According to hybrid DFT (HSE06), a Li atom occupying an Al lattice site adjacent to a S atom occupying a N lattice site (Li_Al–S_N) in wurtzite aluminum nitride (charge 0, spin 1/2, about Cs symmetry, nucleus: Al with 4 N at 1.89 to 1.90 Å, 1.89 Å from the atom with the most spin) has a ²⁷Al CQ of 3.69 MHz, an asymmetry parameter η of 0.18, a Voronoi spin population of the atom of -0.004 electrons, an atomic s spin population ρs (PAW sphere) of -0.003 electrons, an atomic p spin population ρp (PAW sphere) of -0.006 electrons and a Nd↑ − Nd↓ in the atom's PAW sphere of 0.003 electrons.
According to r2SCAN on HSE06 geometries, a N atom occupying an O lattice site adjacent to an interstitial Cu atom (N_O–Cu_i) in α-aluminium oxide (charge +2, spin 1, about C1 symmetry, nucleus: Al with 5 O at 1.81 to 2.03 Å, 1 N at 1.95 Å and 1 Cu at 2.26 Å, 2.26 Å from the atom with the most spin) has a ²⁷Al CQ of -7.07 MHz and a Voronoi spin population of the atom of -0.004 electrons.